Relaxed structures from a DFT study of cleavage through a sheet of interstitial B in the (100) plane of Cu (Fm-3m); 3.92 B per nm² or 1 per 4 primitive cells of the plane, neutral cell, cut between atomic planes 1.79 Å apart

They can include metastable forms, forms that only their symmetry keeps from distorting, and reference structures, such as a clean host or a free molecule. Many lattices were held, and may come from another functional. Learned potentials proposed many of the starting structures, and made any amorphous part.

A slab (1 B and 32 Cu atoms), relaxed in r2SCAN with the first 8 atoms held:
33
Lattice="5.0534 0 0 0 5.0534 0 0 0 25" pbc="T T F"
Cu 0 0 11.61
Cu 2.526 0 11.61
Cu 0 2.527 11.61
Cu 2.526 2.527 11.61
Cu 1.263 1.264 13.397
Cu 3.79 1.264 13.397
Cu 1.263 3.791 13.397
Cu 3.79 3.791 13.397
Cu 1.261 1.262 6.303
Cu 3.79 1.261 6.304
Cu 1.26 3.791 6.304
Cu 3.79 3.791 6.304
Cu 5.052 0 8.033
Cu 2.526 2.527 8.031
Cu 5.052 2.526 8.03
Cu 2.525 5.053 8.03
Cu 1.263 1.264 9.823
Cu 3.789 1.263 9.824
Cu 1.262 3.79 9.824
Cu 3.79 3.791 9.824
Cu 0.019 0.02 15.177
Cu 2.508 0.01 15.174
Cu 0.009 2.509 15.174
Cu 2.515 2.516 15.199
Cu 3.833 3.834 16.867
Cu 3.772 1.216 16.993
Cu 1.215 3.773 16.993
Cu 1.262 1.263 17.082
B 2.659 2.66 18.022
Cu 0.021 0.022 18.827
Cu 4.549 2.571 18.871
Cu 2.57 4.55 18.871
Cu 1.751 1.752 19.476

A slab (1 B and 32 Cu atoms), relaxed in r2SCAN with the first 8 atoms held:
33
Lattice="5.0534 0 0 0 5.0534 0 0 0 25" pbc="T T F"
Cu 0 0 11.61
Cu 2.527 0 11.61
Cu 0 2.527 11.61
Cu 2.527 2.527 11.61
Cu 1.263 1.263 13.397
Cu 3.79 1.263 13.397
Cu 1.263 3.79 13.397
Cu 3.79 3.79 13.397
Cu 1.267 1.262 6.302
Cu 3.794 1.266 6.305
Cu 1.261 3.789 6.306
Cu 3.788 3.793 6.305
Cu 0 0 8.032
Cu 2.527 0 8.032
Cu 0.001 2.527 8.032
Cu 2.527 2.527 8.032
Cu 1.263 1.264 9.823
Cu 3.79 1.264 9.826
Cu 1.264 3.79 9.826
Cu 3.79 3.791 9.821
Cu 0.001 0.002 15.18
Cu 2.524 0.002 15.18
Cu 0.001 2.525 15.18
Cu 2.524 2.525 15.18
Cu 1.262 1.264 16.982
Cu 3.789 1.263 16.958
Cu 1.262 3.79 16.959
Cu 3.788 3.79 16.95
Cu 2.587 2.596 18.769
Cu 4.982 2.588 18.769
Cu 2.595 4.991 18.769
Cu 4.99 4.983 18.769
B 1.262 1.263 19.193

A periodic cell of the crystal with a sheet of the guest (Cu32B), relaxed in r2SCAN with its height free:
{"group": "P4mm", "cell": {"a": 5.053, "c": 14.642}, "sites": [["B", "1a", 0, 0, 0.0609], ["Cu", "1a", 0, 0, 0.1964], ["Cu", "1a", 0, 0, 0.4384], ["Cu", "1a", 0, 0, 0.6838], ["Cu", "1a", 0, 0, 0.9255], ["Cu", "1b", 0.5, 0.5, 0.1933], ["Cu", "1b", 0.5, 0.5, 0.4394], ["Cu", "1b", 0.5, 0.5, 0.6827], ["Cu", "1b", 0.5, 0.5, 0.9291], ["Cu", "2c", 0, 0.5, 0.1913], ["Cu", "2c", 0, 0.5, 0.439], ["Cu", "2c", 0, 0.5, 0.6832], ["Cu", "2c", 0, 0.5, 0.931], ["Cu", "4d", 0.2497, 0.2497, 0.5611], ["Cu", "4d", 0.251, 0.251, 0.3165], ["Cu", "4d", 0.2512, 0.2512, 0.8057], ["Cu", "4d", 0.2673, 0.2673, 0.0612]]}
